First-principles data

Compound  Space group  Functional  Surface energy [J/m²]
Sr3RhC3N3(11-20) surface  P63/m, #176  r2SCAN meta-GGA  0.65